DFT results

Q: What does EAM (force field) give for PdPtCo$_{3}$ in R3m, No. 160?
A: The bulk modulus is 195 GPa.

Q: What does EAM (force field) give for Al$_{12}$Co in Im$\bar{3}$, No. 204?
A: The bulk modulus is 66 GPa.

Q: What does PET-OMat-S (machine-learned potential) give for NiIr$_{4}$ in I4/m, No. 87?
A: The bulk modulus is 303 GPa.

Q: What does HSE06 hybrid DFT give for AlGa$_{3}$P$_{2}$As$_{2}$ in Fmm2, No. 42?
A: The bulk modulus is 82 GPa.

Task: estimate the MACE-MPA-0 (machine-learned potential) result for V2Ru in Cmcm.
Answer: bulk modulus 242 GPa

Task: estimate the PET-OMat-S (machine-learned potential) result for NbZrHf$_{6}$N$_{8}$ in C2, No. 5.
Answer: bulk modulus 254 GPa

Task: estimate the DFT (PBEsol) result for HfZrIrW3 in R3m.
Answer: bulk modulus 242 GPa

Task: estimate the PET-MAD-S 1.6 (machine-learned potential) result for Sr$_{2}$RaS$_{3}$ in P$\bar{3}$m1, No. 164.
Answer: bulk modulus 51 GPa

Q: What does EAM (force field) give for Ag$_{3}$CuPt$_{6}$W$_{2}$ in I4mm, No. 107?
A: The bulk modulus is 171 GPa.

Q: What does MACE-MPA-0 (machine-learned potential) give for ZnSc$_{4}$N$_{3}$ in P6$_{3}$/mmc, No. 194?
A: The bulk modulus is 111 GPa.

Task: estimate the HSEsol result for Ga$_{2}$CdZnCu$_{2}$S$_{6}$ in P1, No. 1.
Answer: bulk modulus 81 GPa

Task: estimate the r2SCAN meta-GGA result for Ca2AgGaSe4 in I-42m.
Answer: bulk modulus 42 GPa

Task: estimate the r2SCAN meta-GGA result for ZrRu2SiGe in I4mm.
Answer: bulk modulus 191 GPa

Task: estimate the r2SCAN meta-GGA result for ZnRuNi$_{5}$Hf in Amm2, No. 38.
Answer: bulk modulus 200 GPa

Task: estimate the PET-OMAD-S (machine-learned potential) result for In$_{3}$AlTi$_{6}$Hf$_{6}$ in Fmm2, No. 42.
Answer: bulk modulus 107 GPa

Task: estimate the EAM (force field) result for PtCo$_{5}$Ni$_{6}$ in Pm, No. 6.
Answer: bulk modulus 183 GPa

Task: estimate the r2SCAN meta-GGA result for In$_{2}$TlRbI$_{4}$ in P2/m, No. 10.
Answer: bulk modulus 15 GPa

Q: What does rVV10 give for ZrHf$_{3}$S$_{2}$Se$_{6}$ in Pm, No. 6?
A: The bulk modulus is 36 GPa.

Q: What does PET-MAD-S 1.6 (machine-learned potential) give for Al$_{3}$BAs$_{2}$P$_{2}$ in Cm, No. 8?
A: The bulk modulus is 84 GPa.

Task: estimate the PET-OMat-S (machine-learned potential) result for SnAg$_{8}$ in I4/mmm, No. 139.
Answer: bulk modulus 82 GPa

Task: estimate the PET-OMat-S (machine-learned potential) result for Zn2Mg2S3Se in Pmm2.
Answer: bulk modulus 58 GPa

Q: What does HSE06 hybrid DFT give for Hf4Zr2FeAs2 in Amm2?
A: The bulk modulus is 140 GPa.

Q: What does DFT (PBEsol) give for PtNi$_{3}$Nb$_{8}$ in C2/m, No. 12?
A: The bulk modulus is 205 GPa.

Q: What does rVV10 give for SnZnSSe in P3m1?
A: The bulk modulus is 29 GPa.